First-principles data

| formula | symmetry | system | theory | lowest value of q among the stable charge states [e] |
|---|---|---|---|---|
| monoclinic HfO2 | P21/c | Re on Hf's site | DD-RSH-CAM | -5 |